Simulation summary

We ran HSE06 on trigonal Al$_{2}$TeO$_{6}$ (P$\bar{3}$1m) and found that its average volume per atom is 9.2 A^3/atom.

When tetragonal MnIrGa$_{2}$ intermetallic (I4/mmm) is calculated with r²SCAN, the average volume per atom is 14.1 A^3/atom.

When triclinic Rb$_{2}$TeBrClF$_{4}$ (P$\bar{1}$) is calculated with r²SCAN, the average volume per atom is 24.9 A^3/atom.

We ran r²SCAN on rhombohedral LaBi$_{7}$Sc$_{7}$SbO$_{24}$ (R3) and found that its density ρ is 7.24 g/cc, its energy relative to competing phases is 76 meV atom⁻¹ and its E$_{coh}$ per atom is 5.48 eV atom⁻¹.